DFT results

Formula & Symmetry & Functional & Density of states within about 0.2 eV of the Fermi level [states/eV per atom] \\
\hline
Na2MgSnTe4 & P2/m & SCAN+rVV10 & 0.313 \\